Computed values

r2SCAN-D4/SMD//B3LYP-D4 predicts that the aqueous cleavage of the Si-N bond of Si(CH3)(OH)2-NHSiH3 (a cluster model of SiCN) by HF2⁻ with NH4⁺ (3 further explicit waters, etchant at 1 mol/L, its parts already together, associative path) (remark: this method missed its lab check; in ωB97M-V/SMD it lies below a neighboring minimum, so is no barrier from that side) has a G(TS3, Si-N breaking) − ΣG(isolated reactants) at 25 °C of 9.1 kJ/mol.
TASK predicts that a near-interface O vacancy in a-SiO2/β-Ga2O3(-201) (β-Ga2O3 side of interface 1, 2.9 Å deep, site bound to 4 Ga atoms) (remark: one site in one model; not converged with the cell's size; the same calculation in HSE06 missed its lab check) has an effective U for charge state +1 of -1.01 eV and an effective U for charge state -1 of -1.15 eV.
G0W0@ωB97X-D3(BJ)//ωB97X-D3(BJ) gives gaseous SiMe2(nBu) (name: butyldimethylsilicon) (remark: not checked against measurements) a binding energy of occupied level 1, counted from the highest, with levels of like energy grouped of 7.4 eV, a binding energy of occupied level 2, counted from the highest, with levels of like energy grouped of 10.4 eV, a binding energy of occupied level 3, counted from the highest, with levels of like energy grouped of 10.9 eV, a binding energy of occupied level 4, counted from the highest, with levels of like energy grouped of 11.8 eV, a binding energy of occupied level 5, counted from the highest, with levels of like energy grouped of 12.1 eV and a binding energy of occupied level 6, counted from the highest, with levels of like energy grouped of 12.2 eV.
DFT-PBEsol gives wurtzite GaN co-doped with Ca (16.7% of cation sites) and Zr (16.7% of cation sites) ((0001)-oriented film at -2% biaxial strain, single Ga32Ca8Zr8N48 special quasirandom structure) (remark: not checked against measurements) a lattice parameter a of 3.289 Å and a c-axis length of 5.400 Å.
r2SCAN+rVV10 gives a single Ni adatom on Au(111) a d(ad–Au), shortest, most stable site of 2.47 Å, a height above the topmost atom of the clean surface at the most stable adsorption site of 1.74 Å, a Bader charge q in the most favorable site of 0.40 e, an absolute Hirshfeld spin moment of the adatom at its most stable site of 1.11 μB and an E(hcp) − E(fcc) of 0.041 eV.
RPBE on r2SCAN+rVV10 geometries predicts that a short-circuited Mo(110)/wurtzite Al0.67Sc0.33N(0001)/Mo(110) capacitor (8 cation planes thick, ordered alloy with zigzag chains of the rarer cation, bcc Mo strained to fit the film, single domain, with Y in place of all the outermost cations at its top interface) (remark: not checked against measurements; an interface reacted; carriers spilled into the film in r2SCAN+rVV10, so barriers and fields reflect a pinned band edge, not the interface) has a shift in the average of the top and bottom electron barriers on switching the polarization from down to up of 0.70 eV.
PBEsol on HSE06 geometries predicts that a Hf_Ga-Li_Ga pair in beta-gallium oxide in C2/m, #12 (charge state 0, total spin 1/2, Ga sites with CN = 6 (avg. Ga–O 2.00 Å) and CN = 6 (avg. 2.00 Å), point group ≈ C1) has a sum of Ga atomic spin populations of -0.01 electrons, a sum of Hf atomic spin populations of 0.00 electrons, a sum of Li atomic spin populations of 0.00 electrons and a sum of O atomic spin populations of 1.01 electrons.
r2SCAN+rVV10 on rev-vdW-DF2 geometries predicts that an ordered monolayer of the thiol C7H8S (R-SH → RS* + ½ H2, R = benzyl) on pristine (111) facet of Ag (grafting density 3.47 molecules/nm², 1 per simulation cell) (remark: not checked against measurements) has a work function of the bare surface of 4.57 eV.